Simulation summary

Formula  Space group  Case  Method  Remark  Result
Ca4Au2Ge  R-3m  -  rMS-RPBEl  -  electronic DOS in a window of about ±0.4 eV centered on the Fermi energy 0.371 states/eV per atom
TbRuGa3  Pm-3m  Cu replacing Ru, 1/6 substitution  PBEsol  doubtful  energy of substitution 0.73 eV
La2AgSi2  P4/mbm  neutral antisite Ag on the Si sublattice, 30-site supercell, all Δμ = 0 relative to the elemental phases  MACE-MPA-0 (machine-learned potential)  -  ΔEf 1.16 eV
NiAu  -  (001)-oriented slab, thickness ≈ 14 Å, Pd substituted for the outermost Au  PBEsol  -  average nearest-neighbour interatomic distance 2.486 Å; thickness excluding van der Waals radii 11.38 Å; nearest-neighbor distance between a substituted site and the rest of the film 2.536 Å
Sr2CaNi7B2  C2/m  Pt replacing Ni (6-fold site), 1/21 substitution  HSE06  doubtful: it includes the strain energy of another functional's geometry  energy of substitution -2.01 eV
InAl7PAs7  Cm  -  TM  -  calculated maximum gap around the Fermi energy 1.378 eV; calculated HOMO-LUMO gap 1.378 eV
Zr4NiCu  P4/mcc  -  PBEsol  -  V/N 18.0 A^3/atom
CaMg2Co9  R-3m  neutral antisite Mg on the Co sublattice (site 2 of 3), 36-atom host supercell  PBEsol  -  average outward movement of the atoms coordinating the defect site 0.078 Å; maximum host-atom displacement 0.095 Å
CuMnBiSe3  P21/m  (010) facet, film 3.9 angstroms in thickness  HISS  not the ground state  magnetization M 0.83 Bohr magnetons per atom
Na4TlI5  Immm  (100) surface, 9.1 Å film  WC  -  ionization potential 4.94 eV
Co4Pd3Pt3Ni2  P1  -  PBEsol  -  calculated density 13.52 g/cm3; average nearest-neighbour interatomic distance 2.511 Å; cell length a 5.283 Å; b lattice parameter 5.287 Å; c-axis length 6.857 Å; mean separation ⟨d⟩ between palladium and its 12 closest neighbors 2.660 Å
TiTaCo2Al4  Pmm2  Mo substituting for Ta, 1 in 4  r²SCAN+rVV10  -  electronic DOS in a window of about ±0.4 eV centered on the Fermi energy 0.455 states/eV per atom